Calculated properties

Within DFT (PBEsol), a scheelite-type ScVO<sub>4</sub>(001) slab (thickness t = 13.2 Å) is found to have a surface formation energy of 0.6 J m-2.
Within HISS, a Ba<sub>3</sub>Al<sub>4</sub>(100) slab (Immm) (thickness t = 11.4 Å) (remark: doubtful: it includes the strain energy of another functional's geometry) is found to have a surface formation energy of 0.7 J m-2.
Within EAM (force field), a MoCoNi<sub>2</sub>(100) slab (I4/mmm) (thickness t = 3.5 Å) is found to have a surface formation energy of 1.9 J m-2.
Within rev-vdW-DF2, a La<sub>3</sub>Pt<sub>3</sub>P<sub>2</sub>(001) slab (Cmcm) (thickness t = 7.7 Å) (remark: doubtful: it includes the strain energy of another functional's geometry) is found to have a surface formation energy of 1.4 J m-2.